First-principles data

At the r2SCAN+rVV10 level, Rb$_2$HgZn$_2$Cl$_6$ in P-1 shows a 4p orbital population per Rb atom (occupied states) of 6.0, an occupied Rb 4p band centre relative to the VBM of -9.27 eV, a 5d orbital population per Hg atom (occupied states) of 10, an occupied Hg 5d band centre relative to the VBM of -4.14 eV, a 3d orbital population per Zn atom (occupied states) of 10 and an occupied Zn 3d band centre relative to the VBM of -5.67 eV. At the r2SCAN+rVV10 level, K2CuHCl6 in P21/c shows a 3p orbital population per Cl atom (occupied states) of 5.5 and an occupied Cl 3p band centre relative to the VBM of -1.51 eV.